{"formula": "Cu on Ga in FER-type silica with 0 Ge", "xc": "PBE-D3", "binding of CO [kJ/mol]": 166, "binding of N2 [kJ/mol]": 83.7, "binding of CO2 [kJ/mol]": 42.7, "largest sphere that passes [Å]": 3.8}